Simulation summary

rhombohedral magnesium carbodiimide (R$\bar{3}$m), temperature: 300 by Boltzmann equation in the hybrid HSE06 → mean lattice thermal conductivity at 300 K by the Boltzmann equation in HSE06 21.82 W/(m K), lattice thermal conductivity in its worst direction at 300 K by the Boltzmann equation in HSE06 19.80 W/(m K), ratio of the best direction's lattice thermal conductivity to the worst's at 300 K by the Boltzmann equation in HSE06 1.31, mean width of the phonons, as a share of their frequency, at 300 K by the Boltzmann equation in HSE06 1.18 %, share of the lattice thermal conductivity that is tunnelling between modes at 300 K by the Boltzmann equation in HSE06 1.19 %
orthorhombic HoMnGe (Pnma) by DFT-r2SCAN → ratio of the second-greatest to the greatest of the three principal plasma energies 0.92, share of sunlight that a flat surface absorbs 52 %, transmittance of daylight through a film 10 nm thick 29 %, plasmonic quality −ε1/ε2 at 633 nm 0.00, reflectance at 633 nm 43 %, contrast of the reflectance between polarisations at 633 nm 6 points
KNa2 (P63/mmc), (10-10) surface by DFT-r2SCAN → surface energy 0.17 J/m²
ErIG (Er$_3$Fe$_5$O$_{12}$) by DFT-r2SCAN (remark: 4f moments left out) → largest atomic moment 3.83 μB, magnetisation 0.25 T, lead of parallel spins over the best other order -280 meV per magnetic atom [expt.: saturation magnetisation = 0.129 T (garnet, 298 K)]